compound; case; theory; remark; enthalpy change on sublimation at 298 K [kJ/mol]
solid Pd(C8H11O2)2 (C8H11O2 has SMILES CC(=O)C1=C([O-])CCCC1); molecular solid, SG Pbca, 4 f.u./cell; PBE0-D4//rev-vdW-DF2; the same calculation in rev-vdW-DF2 missed its lab check on differences between like compounds; 146.6
solid Ga(C5H7O3)3 (C5H7O3 has SMILES COC(=O)C=C(C)[O-]); molecular solid, P-1, 2 f.u. per primitive cell, assumed isostructural with the aluminum analogue; r2SCAN+rVV10//rev-vdW-DF2; the same calculation in rev-vdW-DF2 missed its lab check on differences between like compounds; 146.3
solid Nd(C12H22NO2)3 (C12H22NO2 has SMILES CCC(C=C([O-])C(C)(C)C)=NCCOC); molecular solid, space group: P-1, formula units per primitive cell: 2; rev-vdW-DF2; "this method missed its lab check on differences between like compounds; this functional's sublimation energies depend on the pseudopotentials"; 184.9